Simulation summary

tetragonal AgTeSe₂ (I4/mmm)
functional: PBEsol
remark: doubtful: the cell and its end members may not have kept one structure
formation energy referenced to the Im3̄m phases of AgTe₃ and AgSe₃: -19.17 meV/atom

tetragonal AgTe₂Se (I4/mmm)
functional: r2SCAN
remark: doubtful: the cell and its end members may not have kept one structure
formation energy referenced to the Im3̄m phases of AgTe₃ and AgSe₃: -28.12 meV/atom